{"formula": "cubic SnO2", "sg": "Pa-3, #205", "case": "at 6 GPa", "xc": "DFT-PBE", "remark": "doubtful", "mh* (harmonic average over directions) [m₀]": 2.176}
{"formula": "Zn2SiGeN4", "sg": "Pc, #7", "case": "+2% biaxial strain in the (001) plane, other dimensions held", "xc": "mBJ", "mh* (harmonic average over directions) [m₀]": 1.270}
{"formula": "CdCO3", "sg": "R-3c, #167", "case": "on the lattice of MgCO3", "xc": "r²SCAN+rVV10", "mh* (harmonic average over directions) [m₀]": 1.423}
{"formula": "TiSi3O8", "sg": "C2/m, #12", "case": "+0.75% biaxial strain in the (010) plane", "xc": "DFT (LDA)", "mh* (harmonic average over directions) [m₀]": 1.599}
{"formula": "Sn2PO4Cl", "sg": "Ama2, #40", "case": "+1.6% biaxial strain in the (001) plane", "xc": "DFT-PBEsol", "mh* (harmonic average over directions) [m₀]": 0.689, "strain-induced change in total energy [meV/atom]": 1.799, "average in-plane normal stress (+ tensile, − compressive) [GPa]": 1.262}
{"formula": "Ga2B3N3P2", "sg": "Cm, #8", "case": "at 5 GPa", "xc": "DFT (r2SCAN)", "mh* (harmonic average over directions) [m₀]": 0.366}
{"formula": "Pb2ZrSnO6", "sg": "P4mm, #99", "xc": "DFT (r2SCAN)", "mh* (harmonic average over directions) [m₀]": 1.030}
{"formula": "LaTeCl", "sg": "P4/nmm, #129", "xc": "DFT (r2SCAN)", "remark": "doubtful: two programs disagree under PBEsol", "mh* (harmonic average over directions) [m₀]": 0.785}
{"formula": "MgTiO3", "sg": "I4/mcm, #140", "xc": "DFT-PBE", "remark": "doubtful", "mh* (harmonic average over directions) [m₀]": 0.629}
{"formula": "GaAl3O6", "sg": "Cm", "case": "+0.8% uniaxial strain along [001]", "xc": "DFT-PBEsol", "mh* (harmonic average over directions) [m₀]": 3.304, "strain-induced change in total energy [meV/atom]": 0.469, "uniaxial stress σ (positive in tension) [GPa]": 2.089}
{"formula": "K2GeAs2", "sg": "Ibam", "xc": "DFT-PBEsol", "mh* (harmonic average over directions) [m₀]": 0.932}
{"formula": "Mg4GeSnO8", "sg": "P2/m, #10", "xc": "DFT-PBEsol", "mh* (harmonic average over directions) [m₀]": 1.704, "GH [GPa]": 90.70, "Hill-averaged Young's modulus [GPa]": 224.6, "Voigt-Reuss-Hill Poisson ratio ν_VRH": 0.238, "polycrystalline P-wave velocity [km s⁻¹]": 7.472}
{"formula": "Ga5AlN6", "sg": "P31m, #157", "xc": "DFT-PBE", "mh* (harmonic average over directions) [m₀]": 0.455}
{"formula": "wurtzite GaP", "case": "-1.5% biaxial strain in the (0001) plane", "xc": "TASK", "mh* (harmonic average over directions) [m₀]": 0.304, "experiment": "unstrained GaP (F-43m): hole mass = 0.6 m_e (weighted average)"}
{"formula": "Al4As3Sb", "sg": "Amm2", "xc": "DFT-PBEsol", "mh* (harmonic average over directions) [m₀]": 0.217, "GH [GPa]": 35.98, "Hill-averaged Young's modulus [GPa]": 91.36, "Voigt-Reuss-Hill Poisson ratio ν_VRH": 0.270, "Vickers hardness HV from an empirical formula [GPa]": 5.432}
{"formula": "CsLiZnF4", "sg": "P4/mmm, #123", "xc": "PBE+D3", "mh* (harmonic average over directions) [m₀]": 1.614}
{"formula": "HfZr3O8", "sg": "C222, #21", "xc": "DFT-PBEsol", "remark": "doubtful", "mh* (harmonic average over directions) [m₀]": 1.152}
{"formula": "ZrTiO4", "sg": "P-4m2", "xc": "RPBE", "remark": "doubtful", "mh* (harmonic average over directions) [m₀]": 1.587}
{"formula": "Na2ZnHfO4", "sg": "C2/m, #12", "xc": "DFT-PBE", "remark": "doubtful", "mh* (harmonic average over directions) [m₀]": 1.287}
{"formula": "GaAlWO6", "sg": "P-42_1m, #113", "xc": "DFT-PBE", "mh* (harmonic average over directions) [m₀]": 1.741}
{"formula": "SnGeBi4Te8", "case": "sheet, +3% uniaxial strain in its plane, at right angles to a shortest lattice vector", "xc": "DFT-PBE", "mh* (harmonic average over directions) [m₀]": 0.358, "strain-induced change in total energy [meV/atom]": 4.544, "uniaxial membrane stress (negative in compression) [N/m]": 2.075}
{"formula": "2H-CuGaO2", "case": "+3% biaxial strain in the (0001) plane, other dimensions held", "xc": "DFT-PBEsol", "remark": "doubtful", "mh* (harmonic average over directions) [m₀]": 3.594}
{"formula": "ZnSc2Se4", "sg": "I-42m, #121", "case": "on the lattice of ZnIn2Se4", "xc": "DFT-PBE", "mh* (harmonic average over directions) [m₀]": 1.600}
{"formula": "Cs2LiLaI6", "sg": "Fm-3m", "xc": "BLYP", "remark": "doubtful", "mh* (harmonic average over directions) [m₀]": 1.204}